Simulation summary

| Crystal | Space group | Case | Method | Remark | Result |
|---|---|---|---|---|---|
| CdMgGa4O8 | F-43m | +2% biaxial strain in the (001) plane | GGA-PBEsol | - | calculated density 5.784 g cm⁻³; ⟨d$_{NN}$⟩ 1.998 angstrom; minimum first-shell distance around O 1.977 angstrom; longest center-to-vertex distance in the O coordination polyhedron 2.115 angstrom; strain component in the direction normal to (001) -2.676 % |
| SrMgO$_4$ | No. 97 | - | PBEsol+D3 | - | electron effective mass m* 0.84 m0 |
| CoIrRuTa | No. 47 | +3.6% uniaxial strain along [010], other dimensions held | PET-OMat-S (machine-learned potential) | - | strain energy E$_s$ 19.72 meV atom⁻¹; tension-positive uniaxial stress 12.10 GPa |
| Al$_2$NP | No. 156 | +2% biaxial strain in the (11-20) plane, other dimensions held | PET-OMAD-S (machine-learned potential) | - | strain energy E$_s$ 10.40 meV atom⁻¹; average of the two in-plane principal stresses (tension taken as positive) 5.264 GPa |
| Au9InSn2 | P2 | +1.2% biaxial strain in the (001) plane | GGA-PBEsol | doubtful | strain energy E$_s$ 1.890 meV atom⁻¹ |
| ordered Hf$_{0.25}$Zr$_{0.75}$N | No. 123 | -1.2% biaxial strain in the (001) plane | GGA-PBE | - | cell parameter a 3.202 angstrom; unit cell dimension c 9.207 angstrom; calculated density 8.940 g cm⁻³; ⟨d$_{NN}$⟩ 2.264 angstrom; minimum first-shell distance around Hf 2.264 angstrom; longest center-to-vertex distance in the Hf coordination polyhedron 2.270 angstrom |
| ordered Ta$_{1.5}$Nb$_{0.5}$O$_5$ | No. 8 | - | HSE06@PBE | - | theoretical lowest direct band-gap energy E$_{dir}$ 3.798 eV |
| gallium(II) sulfide | No. 166 | - | GGA-PBE | doubtful: it includes the strain energy of another functional's geometry | total-energy difference E − E_P63/mmc 0.63 meV atom⁻¹ |